DFT results

Calculations on F substituting for O (next to 4 Be) in Be3ZnO4 in Amm2 (1 in 16) with DFT (PBEsol) (remark: doubtful: it includes the strain energy of another functional's geometry) yield a substitution energy E_sub of 2.18 eV.
With DFT (PBE), we obtain for the (001) face of TaSi2 in Fddd, no. 70 (film thickness 13.0 Å) a vacuum work function of 4.30 eV. Experiment gives TaSi2 (P6222) a work function of 4.71 eV (298 K).
Calculations on GaAl6N7 in R3m, no. 160 with SevenNet-0 (machine-learned potential) yield a formation energy from the elements of -1.31 eV/atom.
Calculations on the (11-20) face of Ga4AlSb5 in R3m, no. 160 (film thickness 6.5 Å) with DFT (PBEsol) (remark: doubtful) yield a vacuum work function of 4.65 eV.
With DFT (PBE), we obtain for As at the Si position (next to 2 Ni, 3 Si and 4 Ti) in Ti3NiSi4 in Pm, no. 6 (12.5% As-doped) a density of electronic states g(E) within roughly 0.4 eV on either side of the Fermi level of 0.583 states/eV per atom.
With RPBE, we obtain for the (010) surface of CoCuGaAs in Pmn21 (5.8 Å film) a vacuum work function of 4.32 eV.
Calculations on O substituting for N (next to 3 Mo and 3 W) in TaW2Mo2N5 in P3m1 (1 in 20) with r2SCAN+D3(BJ)-ATM yield a substitution energy E_sub of -0.52 eV.
With vdW-DF-C09, we obtain for Ge substituting for B in calcite-type ScBO3 in R-3c (1 in 8) a total magnetic moment per cell of 1 μB and a maximum site-projected spin moment of 0.397 μB.
With rVV10, we obtain for Sc substituting for Th in BaThBr6 in Pmma (1 in 4) a substitution energy E_sub of 3.37 eV.
With LAK, we obtain for a neutral missing O atom (3-fold site) in H2FeSO5 in C2/c, no. 15 (36-atom host supercell, chemical potentials taken from the elemental phases) (remark: doubtful: it includes the strain energy of another functional's geometry) a formation energy of 3.10 eV.
Calculations on the (100) face of InGa2Sb3 in I-4m2, no. 119 (film thickness 4.4 Å) with DFT (PBEsol) yield a calculated E_g of 0.70 eV.
With HSE06@PBE, we obtain for AgTlTe in Pnma, no. 62 a calculated E_g^dir of 1.212 eV.
Calculations on Pt4Bi3Sb5 in R3, no. 146 with DFT (PBE) yield a volume per atom of 24.6 Å³/atom.
Calculations on La4SO3Te2 in C222 with DFT (PBEsol) yield a low-frequency dielectric constant of 40.4.
Calculations on Pt5Ni3Ge2Si6 in Pm with DFT (PBE) yield a density of electronic states g(E) within roughly 0.4 eV on either side of the Fermi level of 0.301 states/eV per atom.
Calculations on AlN in F-43m with DFT (PBEsol) yield a formation energy from the elements of -1.50 eV/atom. Experiment gives AlN (hexagonal, P63mc) a formation enthalpy of -318 kJ/mol (298.15 K).
Calculations on Pd4TeSe7 in R3, no. 146 with r2SCAN meta-GGA yield a formation energy from the elements of -0.28 eV/atom.
Calculations on the (10-10) face of delafossite CuInO2 in R-3m, no. 166 (film thickness 3.9 Å) with PBE+D3(BJ) yield a vacuum work function of 5.27 eV.
With DFT-LDA, we obtain for TaWS4 in Cm, no. 8 a density of electronic states g(E) within roughly 0.2 eV on either side of the Fermi level of 0.389 states/eV per atom.
With SevenNet-l3i5+D3(BJ) (machine-learned potential), we obtain for InGaSe2 in P63mc, no. 186 a formation energy from the elements of -0.49 eV/atom.
Calculations on the (11-20) face of wurtzite MgTe in P63mc, no. 186 (film thickness 9.1 Å) with r2SCAN meta-GGA yield a calculated E_g^dir of 3.347 eV. Experiment gives bulk MgTe (β, wurtzite, P63mc) a band gap of 3.49 eV (direct).
With rigid-ion Morse (force field), we obtain for the (010) face of monoclinic ZrO2 (film thickness 5.2 Å) a specific surface energy of 3.77 J/m². Experiment gives ZrO2 (monoclinic, P21/c) a mean surface energy of 1.9 J/m² (surface enthalpy, derived from experimental data).
Calculations on the (100) face of NiFe in C2/m, no. 12 (film thickness 12.2 Å) with r2SCAN meta-GGA yield a calculated E_g of 0.00 eV.
Calculations on the (10-10) surface of ZnAl2 in P-3m1 (14.5 Å film) with DFT (PBEsol) yield a nearest-neighbor distance averaged over all atoms of 2.704 angstrom, a distance between the top and bottom atomic planes of the slab of 13.86 angstrom and a smallest interatomic separation of 2.660 angstrom.